Computed values

Within r²SCAN+U ΔSCF estimate, scaled to measurement, Br$_{6}$K$_{8}$O (space group Fm$\bar{3}$m) (site: K1) is found to have an estimated energy of Eu²⁺'s lowest 4f-5d absorption of 2.53 eV.
Within r²SCAN, AsNa$_{3}$OS$_{3}$ (space group R3m) is found to have a calculated band gap of 2.4 eV.
Within PBE-D4, Sr-exchanged B-LAU zeolite with 2 Ge is found to have a binding of CO of 62.4 kJ/mol, a binding of CO2 of 76.1 kJ/mol, a density of 2.45 g/cm³ and a largest sphere that passes of 2.4 Å.
Ca$_{2}$H$_{6}$Os (space group P$\bar{3}$m1) was studied in r²SCAN, where its net magnetic moment equals 0.0 μB/atom.